First-principles data

formula  space group  case  method  result
AlN  P6₃mc  ordered alloy with indium at a site fraction x = 1/8 on the aluminum sublattice, wurtzite, charge-neutral Al₇InN₈ supercell, space group P3m1  PBEsol  average lattice parameter a referred to the host unit cell 3.164 angstrom; average lattice parameter c referred to the host unit cell 5.086 angstrom
GaN  P6₃mc  ordered alloy with cadmium at a site fraction x = 1/8 on the gallium sublattice, wurtzite, charge-neutral Ga₇CdN₈ supercell, space group P3m1  r²SCAN  average lattice parameter a referred to the host unit cell 3.224 angstrom; average lattice parameter c referred to the host unit cell 5.299 angstrom; ΔV per Cd atom vs. the undoped host 8.1 Å3
GaAs  F-43m  ordered alloy with silicon at a site fraction x = 1/8 on the arsenic sublattice, cell formula Ga₈As₇Si, SG F-43m, charge 0  r²SCAN  average lattice parameter a referred to the host unit cell 5.662 angstrom; ΔV per Si atom vs. the undoped host -1.6 Å3
Si  Fd-3m  ordered alloy with oxygen at a site fraction x = 1/16 on the silicon sublattice, neutral Si15O cell of symmetry Imm2  PBEsol  average lattice parameter a referred to the host unit cell 5.509 angstrom; mean lattice constant b (of the host's cell) 5.365 Å; average lattice parameter c referred to the host unit cell 5.365 angstrom; average lattice angle α of the host cell 88.53 deg